[SevenNet-0 (machine-learned potential)] Fe3 Ni2 Pd2 in R3m: Hill shear modulus = 39.03 GPa, polycrystalline Young's modulus (Hill) = 105.6 GPa, C11 = 186.2 GPa, C12 = 82.17 GPa, C13 = 54.73 GPa, C33 = 349.7 GPa
[HSE12s] Al1 B4 Mn2 W1 in Pmmm (remark: doubtful): Hill shear modulus = 105.7 GPa, polycrystalline Young's modulus (Hill) = 260.1 GPa, Poisson's ratio (Voigt–Reuss–Hill average) = 0.231, polycrystalline longitudinal sound velocity = 6.414 km s⁻¹, aggregate shear-wave velocity VS = 3.795 km s⁻¹, Debye temperature from elastic constants = 575.3 K